triclinic C17H14Cl2N2O2 [P-1] was studied in r²SCAN+rVV10, where its ΔE(VB1–VB2) equals 0.49 eV.
Within r²SCAN, monoclinic KRb2Cs3F6 [C2/m] is found to have a ΔE(VB1–VB2) of 0.00 eV.
Within r²SCAN+rVV10, SnS [P212121] is found to have a ΔE(VB1–VB2) of 0.00 eV.
CdBeS2 [Pna21] was studied in r²SCAN, where its ΔE(VB1–VB2) equals 0.00 eV.